{"formula": "triclinic copper(II) selenate", "sg": "P-1", "xc": "r2SCAN", "√⟨u²⟩ per Cartesian component for Cu at 0 K [angstrom]": 0.045, "√⟨u²⟩ per Cartesian component for Se at 0 K [angstrom]": 0.038, "√⟨u²⟩ per Cartesian component for O at 0 K [angstrom]": 0.064}
{"formula": "monoclinic Sr3La(CN2)2F5", "sg": "Cm", "xc": "r2SCAN", "√⟨u²⟩ per Cartesian component for Sr at 0 K [angstrom]": 0.041, "√⟨u²⟩ per Cartesian component for La at 0 K [angstrom]": 0.033, "√⟨u²⟩ per Cartesian component for C at 0 K [angstrom]": 0.060, "√⟨u²⟩ per Cartesian component for N at 0 K [angstrom]": 0.071, "√⟨u²⟩ per Cartesian component for F at 0 K [angstrom]": 0.062}
{"formula": "tetragonal silver bismuth tungstate", "sg": "I-4", "xc": "r2SCAN", "√⟨u²⟩ per Cartesian component for Ag at 0 K [angstrom]": 0.044, "√⟨u²⟩ per Cartesian component for Bi at 0 K [angstrom]": 0.035, "√⟨u²⟩ per Cartesian component for W at 0 K [angstrom]": 0.033, "√⟨u²⟩ per Cartesian component for O at 0 K [angstrom]": 0.063}
{"formula": "monoclinic FeV3O8", "sg": "Cm", "xc": "r2SCAN+U", "√⟨u²⟩ per Cartesian component for Fe at 0 K [angstrom]": 0.039, "√⟨u²⟩ per Cartesian component for V at 0 K [angstrom]": 0.037, "√⟨u²⟩ per Cartesian component for O at 0 K [angstrom]": 0.057}
{"formula": "alpha-quartz beryllium fluoride", "xc": "r2SCAN", "√⟨u²⟩ per Cartesian component for Be at 0 K [angstrom]": 0.063, "√⟨u²⟩ per Cartesian component for F at 0 K [angstrom]": 0.067}
{"formula": "rhombohedral HgZnTe2", "sg": "R3m", "xc": "r2SCAN+rVV10", "√⟨u²⟩ per Cartesian component for Hg at 0 K [angstrom]": 0.048, "√⟨u²⟩ per Cartesian component for Zn at 0 K [angstrom]": 0.052, "√⟨u²⟩ per Cartesian component for Te at 0 K [angstrom]": 0.043}
{"formula": "triclinic CuNi2TeO6", "sg": "P1", "xc": "r2SCAN+U", "√⟨u²⟩ per Cartesian component for Cu at 0 K [angstrom]": 0.040, "√⟨u²⟩ per Cartesian component for Ni at 0 K [angstrom]": 0.039, "√⟨u²⟩ per Cartesian component for Te at 0 K [angstrom]": 0.028, "√⟨u²⟩ per Cartesian component for O at 0 K [angstrom]": 0.053}
{"formula": "MoO3-II", "sg": "P21/m", "xc": "r2SCAN+rVV10", "√⟨u²⟩ per Cartesian component for Mo at 0 K [angstrom]": 0.033, "√⟨u²⟩ per Cartesian component for O at 0 K [angstrom]": 0.060}
{"formula": "monoclinic lithium chromium pyrophosphate", "sg": "P21", "xc": "r2SCAN+U", "√⟨u²⟩ per Cartesian component for Li at 0 K [angstrom]": 0.088, "√⟨u²⟩ per Cartesian component for Cr at 0 K [angstrom]": 0.037, "√⟨u²⟩ per Cartesian component for P at 0 K [angstrom]": 0.039, "√⟨u²⟩ per Cartesian component for O at 0 K [angstrom]": 0.057}
{"formula": "berthierite (FeSb2S4)", "sg": "Pnma", "xc": "r2SCAN", "√⟨u²⟩ per Cartesian component for Fe at 0 K [angstrom]": 0.052, "√⟨u²⟩ per Cartesian component for Sb at 0 K [angstrom]": 0.042, "√⟨u²⟩ per Cartesian component for S at 0 K [angstrom]": 0.055}
{"formula": "TiVO4", "sg": "Pmn21", "xc": "r2SCAN+U", "√⟨u²⟩ per Cartesian component for Ti at 0 K [angstrom]": 0.039, "√⟨u²⟩ per Cartesian component for V at 0 K [angstrom]": 0.037, "√⟨u²⟩ per Cartesian component for O at 0 K [angstrom]": 0.056}
{"formula": "orthorhombic YAsS3", "sg": "Ama2", "xc": "r2SCAN+rVV10", "√⟨u²⟩ per Cartesian component for Y at 0 K [angstrom]": 0.042, "√⟨u²⟩ per Cartesian component for As at 0 K [angstrom]": 0.048, "√⟨u²⟩ per Cartesian component for S at 0 K [angstrom]": 0.061}
{"formula": "orthorhombic CdGeAsP", "sg": "I212121", "xc": "r2SCAN", "√⟨u²⟩ per Cartesian component for Cd at 0 K [angstrom]": 0.045, "√⟨u²⟩ per Cartesian component for Ge at 0 K [angstrom]": 0.041, "√⟨u²⟩ per Cartesian component for As at 0 K [angstrom]": 0.042, "√⟨u²⟩ per Cartesian component for P at 0 K [angstrom]": 0.050}
{"formula": "K2Hg3Ge2S8", "sg": "C2", "xc": "r2SCAN+rVV10", "√⟨u²⟩ per Cartesian component for K at 0 K [angstrom]": 0.067, "√⟨u²⟩ per Cartesian component for Hg at 0 K [angstrom]": 0.044, "√⟨u²⟩ per Cartesian component for Ge at 0 K [angstrom]": 0.043, "√⟨u²⟩ per Cartesian component for S at 0 K [angstrom]": 0.058}
{"formula": "rhombohedral HfP2S6", "sg": "R3", "xc": "r2SCAN+rVV10", "√⟨u²⟩ per Cartesian component for Hf at 0 K [angstrom]": 0.035, "√⟨u²⟩ per Cartesian component for P at 0 K [angstrom]": 0.047, "√⟨u²⟩ per Cartesian component for S at 0 K [angstrom]": 0.055}
{"formula": "tetragonal Ag2AlBS4", "sg": "I-4", "xc": "r2SCAN", "√⟨u²⟩ per Cartesian component for Ag at 0 K [angstrom]": 0.052, "√⟨u²⟩ per Cartesian component for Al at 0 K [angstrom]": 0.051, "√⟨u²⟩ per Cartesian component for B at 0 K [angstrom]": 0.060, "√⟨u²⟩ per Cartesian component for S at 0 K [angstrom]": 0.050}
{"formula": "monoclinic Co3FeO8", "sg": "Cc", "xc": "r2SCAN+U", "√⟨u²⟩ per Cartesian component for Co at 0 K [angstrom]": 0.034, "√⟨u²⟩ per Cartesian component for Fe at 0 K [angstrom]": 0.038, "√⟨u²⟩ per Cartesian component for O at 0 K [angstrom]": 0.052}
{"formula": "BaSn2O3", "sg": "C2", "xc": "r2SCAN", "√⟨u²⟩ per Cartesian component for Ba at 0 K [angstrom]": 0.041, "√⟨u²⟩ per Cartesian component for Sn at 0 K [angstrom]": 0.041, "√⟨u²⟩ per Cartesian component for O at 0 K [angstrom]": 0.066}
{"formula": "tetragonal MnGaTaO6", "sg": "P42nm", "xc": "r2SCAN+U", "√⟨u²⟩ per Cartesian component for Mn at 0 K [angstrom]": 0.034, "√⟨u²⟩ per Cartesian component for Ga at 0 K [angstrom]": 0.036, "√⟨u²⟩ per Cartesian component for Ta at 0 K [angstrom]": 0.027, "√⟨u²⟩ per Cartesian component for O at 0 K [angstrom]": 0.052}
{"formula": "orthorhombic Mg2MnSe3", "sg": "Imm2", "xc": "r2SCAN+rVV10", "√⟨u²⟩ per Cartesian component for Mg at 0 K [angstrom]": 0.061, "√⟨u²⟩ per Cartesian component for Mn at 0 K [angstrom]": 0.052, "√⟨u²⟩ per Cartesian component for Se at 0 K [angstrom]": 0.047}
{"formula": "AgCuVO4", "sg": "I-4", "xc": "r2SCAN", "√⟨u²⟩ per Cartesian component for Ag at 0 K [angstrom]": 0.049, "√⟨u²⟩ per Cartesian component for Cu at 0 K [angstrom]": 0.047, "√⟨u²⟩ per Cartesian component for V at 0 K [angstrom]": 0.043, "√⟨u²⟩ per Cartesian component for O at 0 K [angstrom]": 0.065}
{"formula": "monoclinic ZnZrNb2O8", "sg": "P2", "xc": "r2SCAN", "√⟨u²⟩ per Cartesian component for Zn at 0 K [angstrom]": 0.045, "√⟨u²⟩ per Cartesian component for Zr at 0 K [angstrom]": 0.035, "√⟨u²⟩ per Cartesian component for Nb at 0 K [angstrom]": 0.033, "√⟨u²⟩ per Cartesian component for O at 0 K [angstrom]": 0.056}
{"formula": "trigonal Zn5Te4Se", "sg": "P3m1", "xc": "r2SCAN+rVV10", "√⟨u²⟩ per Cartesian component for Zn at 0 K [angstrom]": 0.050, "√⟨u²⟩ per Cartesian component for Te at 0 K [angstrom]": 0.040, "√⟨u²⟩ per Cartesian component for Se at 0 K [angstrom]": 0.043}
{"formula": "MnGa2SeS3", "sg": "P1", "xc": "r2SCAN", "√⟨u²⟩ per Cartesian component for Mn at 0 K [angstrom]": 0.051, "√⟨u²⟩ per Cartesian component for Ga at 0 K [angstrom]": 0.044, "√⟨u²⟩ per Cartesian component for Se at 0 K [angstrom]": 0.044, "√⟨u²⟩ per Cartesian component for S at 0 K [angstrom]": 0.053}